Crystal, Space group, Case, Functional, Remark, Result
La2Y2PSbBi2, P2/m, -2.4% biaxial strain in the (100) plane, r2SCAN, -, "density of states within about 0.2 eV of the Fermi level 0.124 states/eV per atom; energy relative to the unstrained cell 11.86 meV/atom; mean in-plane stress, positive in tension -2.536 GPa"
Ti2Pd, P4/nmm, -, HSE06, -, density of states within about 0.2 eV of the Fermi level 0.747 states/eV per atom
SrAgO2, P4/mmm, "+1.6% uniaxial strain along [001], other dimensions held", r2SCAN, -, "density of states within about 0.2 eV of the Fermi level 0.150 states/eV per atom; mean Fermi velocity 8.539 10⁵ m/s; energy relative to the unstrained cell 1.640 meV/atom; uniaxial stress, positive in tension 2.176 GPa"
In3Ga2N4As, R3m, +2.25% uniaxial strain along [0001], HISS, -, "density of states within about 0.2 eV of the Fermi level 0.053 states/eV per atom; energy relative to the unstrained cell 5.314 meV/atom; uniaxial stress, positive in tension 4.821 GPa"
WMo2Ta, P4/mmm, on the lattice of WMo2Cr, SCAN, -, density of states within about 0.2 eV of the Fermi level 0.413 states/eV per atom; mean Fermi velocity 8.354 10⁵ m/s
VCoSb, F-43m, at 2.5 GPa, LDA, -, density of states within about 0.2 eV of the Fermi level 1.274 states/eV per atom; mean Fermi velocity 1.198 10⁵ m/s; spin polarisation near the Fermi level 89.12 %; largest spin moment on one atom 0.927 μB
Bi2GeS, I-42d, -, LDA, doubtful: it relaxed to a cell whose proportions differ from the given one's by over 8%, density of states within about 0.2 eV of the Fermi level 0.498 states/eV per atom
HfNbSe2Te2, P-3m1, -, HSE06+D3(BJ), -, density of states within about 0.2 eV of the Fermi level 0.444 states/eV per atom; shear modulus (Hill average) 34.82 GPa; Young's modulus (Hill average) 83.31 GPa; elastic constant C11 106.8 GPa; elastic constant C12 22.01 GPa; elastic constant C13 20.78 GPa